DFT results

Sc₄PdCu₃ in P4/mmm, No. 123 | r²SCAN | K_0 101 GPa
Y3AlO6 in Cmc21 | r²SCAN | K_0 152 GPa